DFT results

At the DFT-PBEsol level, orthorhombic CoP (100) (d_slab = 5.0 Å) shows an E_vac − E_F of 5.25 eV.

At the DFT-PBE level, monoclinic hafnium zirconium nitride HfZr5N6 (010) [C2/m] (d_slab = 4.8 Å) shows an E_vac − E_F of 3.06 eV.

At the DFT-r2SCAN level, the O(F) defect in cubic ordered Sr0.25Ca0.75F2 [Pm-3m] (O doping level: 6.25%) shows a net μ_spin per cell of 1 μB and a maximum site-projected spin moment of 0.728 μB.

At the DFT-PBEsol level, orthorhombic ordered Cd0.25Mg0.25Zn0.5O [Amm2] shows a longitudinal wave velocity of the polycrystalline aggregate of 5.411 km/s, an isotropic aggregate V_S of 2.300 km/s and a Debye temperature derived from elastic moduli of 325.3 K.

At the DFT-r2SCAN level, trigonal MgCdAsCl (11-20) [P3m1] (d_slab = 6.6 Å) shows a surface energy σ of 0.33 J/m².

At the DFT-PBE level, the (110) surface of Ru3Ag [P4/mmm] (3.8 Å film) shows a mean density of states in a window of roughly ±0.2 eV centred on E_F of 1.752 states/eV per atom.

According to DFT-PBEsol, hexagonal ordered Ge1.5Si1.5N4 [P-6] has an a-axis lattice constant of 7.835 Å, a c of 2.995 Å, a calculated density of 4.320 g/cm3, a mean nearest-neighbor separation of 1.766 Å and an average distance from Si to its 4 nearest neighbors of 1.746 Å.

At the DFT-PBEsol level, rhombohedral ordered InAl0.5Ga0.5O3 [R3] shows a m_e* of 0.22 m₀.

According to DFT-r2SCAN, the (001) surface of NiAsSe [P213] (8.8 Å film) has a mean density of states in a window of roughly ±0.2 eV centred on E_F of 0.468 states/eV per atom.

According to vdW-DF-cx, a (11-20)-oriented film of ordered TaAs0.5P0.5 (≈10-Å-thick layer) has a mean density of states in a window of roughly ±0.2 eV centred on E_F of 0.537 states/eV per atom.

At the DFT-r2SCAN level, the neutral V(Hg) defect in Cr3Si-type Ti3Hg (32-atom cell, Ti-rich growth conditions) (remark: doubtful: it includes the strain energy of another functional's geometry) shows a formation enthalpy of 3.28 eV.

According to DFT-r2SCAN, the (100) surface of TaPt3 [Pmmn] (4.6 Å film) has a mean density of states in a window of roughly ±0.2 eV centred on E_F of 0.818 states/eV per atom.

According to DFT-PBE, a neutral B interstitial in PtZn2 [Fm-3m] (24-atom cell, Zn-rich) (remark: doubtful) has a formation enthalpy of 0.64 eV.

At the DFT (LDA) level, tetragonal ordered In0.5Ga0.5Bi (001) [P-4m2] (d_slab = 19.0 Å) (remark: doubtful: the k-mesh, or the interpolation on it, may be too coarse) shows a mean density of states in a window of roughly ±0.2 eV centred on E_F of 0.295 states/eV per atom.

According to DFT-r2SCAN, orthorhombic intermetallic TbAl4 [Imma] (remark: doubtful) has a mean density of states in a window of roughly ±0.4 eV centred on E_F of 0.764 states/eV per atom and a spin polarization P close to the Fermi level of -64.68 %.

According to DFT (LDA), a (110)-oriented film of indium antimonide InSb (approximately 9 Å thick, with As on the outermost Sb sites) has an electron affinity (EA) of 4.30 eV.

At the DFT-PBEsol level, Ti3CoPt2GeSi2 [Amm2] shows a formation energy per atom of -0.90 eV atom⁻¹.

According to DFT-PBE, the neutral V(Zn) defect in cubic Zn4SO3 [P-43m] (32-site supercell) (remark: doubtful: the moment doesn't fit the electron count, so bands are partly filled on this k-mesh) has a net μ_spin per cell of 1.73 μB and a maximum site-projected spin moment of 0.149 μB.

At the r2SCAN+rVV10 level, a 2D form of rhombohedral SnSb2S2Te2 [R3m] (1-layer) (remark: doubtful: it includes the strain energy of another functional's geometry) shows a formation energy per atom of -0.20 eV atom⁻¹.

According to DFT-PBE, trigonal intermetallic FeCoNi [P3m1] has a formation energy per atom of 0.02 eV atom⁻¹.

According to DFT-HSE06, orthorhombic ordered WS1.5Se0.5 [Pmn21] has a computed band gap E_g of 1.39 eV.

At the DFT-PBE level, Mn substituting for Cu in AgCuS [Pnma] (12.5% Mn) shows a net μ_spin per cell of 4 μB and a maximum site-projected spin moment of 3.653 μB.

At the PET-OMat-S (machine-learned potential) level, rhombohedral ordered Ga0.2Al0.8As0.6Sb0.4 [R3m] shows a lowest q = 0 optical phonon frequency ν_opt (minus sign if imaginary) of 38.47 cm^-1.

According to DFT-PBE, the Pb(Al) defect in triclinic aluminum gallium oxide AlGaO3 [P-1] (1 of 6 replaced) (remark: doubtful) has a net μ_spin per cell of 0.958 μB.